DFT-r2SCAN predicts that ordered Ti$_{2}$Ga$_{0.5}$Al$_{0.5}$O [P$\bar{6}$m2, no. 187] has a mean Bader charge (Ti) of 1.16 e, a mean Bader charge (Ga) of -0.95 e, a mean Bader charge (Al) of -0.77 e and a mean Bader charge (O) of -1.46 e.

r²SCAN+U+rVV10 predicts that NaYCoCl$_{6}$ [P$\bar{3}$1c, no. 163] has a mean Bader charge (Na) of 0.89 e, a mean Bader charge (Y) of 2.19 e, a mean Bader charge (Co) of 1.29 e and a mean Bader charge (Cl) of -0.73 e.